[rVV10] C22H16N2 (space group P21/c): calculated band gap = 1.80 eV
[DFT-PBEsol] TaW2C2 (space group P63/mmc): heat of formation = -0.04 eV per atom
[DFT-PBEsol] Ca2Ti2SnO8 (space group C2/m), -1.5% uniaxial strain along [001] (remark: doubtful): harmonic average of the effective mass of holes over crystal directions = 2.443 m₀
[GW (G0W0@HSE06)] B2SbAs (space group Cm), Cm-type order, 56% pairs of dissimilar atoms: calculated band gap = 1.37 eV
[DFT-HSE06] ordered ScRh2Ga0.5Al0.5 (space group P4/mmm) (remark: without LO-TO splitting): highest phonon wavenumber at q = 0 (without LO–TO splitting) = 374 1/cm
[DFT-r2SCAN] Zn6STe5 (space group P3m1), -1.5% equibiaxial strain in (10-10): energy relative to the unstrained structure = 4.072 meV atom⁻¹, mean in-plane stress σ∥ (positive = tensile) = -1.552 GPa
[r²SCAN+rVV10] Zr2Pt2Se7Te (space group P3m1) (remark: doubtful: it includes the strain energy of another functional's geometry): heat of formation = -0.99 eV per atom
[PBEsol+D3] ordered Cd0.5Zn0.5O (space group P3m1), uniaxial strain ε = -0.5% along [1-100]: energy relative to the unstrained structure = 0.090 meV atom⁻¹, stress along the uniaxial loading direction (positive for tension) = -0.401 GPa
[evGW0@r²SCAN] CaGeBr6 (space group Fm-3m), in the SrGeBr6 lattice: calculated band gap = 2.32 eV
[SCAN] Nb2PtLi3 (space group Pmm2) (remark: doubtful: it includes the strain energy of another functional's geometry): heat of formation = 0.06 eV per atom
[HSE06+D3] TiSeS4 (space group P2/m): cell volume per atom = 20.4 Å³ per atom
[DFT-PBEsol] KAg2AuS2 (space group C2/c): cell volume per atom = 26.0 Å³ per atom
[GAM] PdIr6Sn4 (space group P3m1): calculated band gap = 0.00 eV
[AM05] Cu4NiAl5 (space group P4/mmm): cell volume per atom = 12.6 Å³ per atom
[DFT-r2SCAN] anatase titanium dioxide (space group I41/amd), +3.38% shear, axes [001] and [100]: electron effective mass m* = 0.63 m₀ [observed: unstrained TiO2 (anatase, I41/amd): electron mass = 1 m_e (single crystal)]
[SevenNet-0 (machine-learned potential)] ZnB4O7 (space group Cmcm): arithmetic mean of the Voigt and Reuss shear moduli = 113.3 GPa, modulus of elasticity (Hill average) = 288.1 GPa, ν_VRH = 0.271, vL (polycrystal) = 9.582 km/s, shear sound speed (polycrystalline) = 5.371 km/s, elastic-constant Debye temperature TD = 898.5 K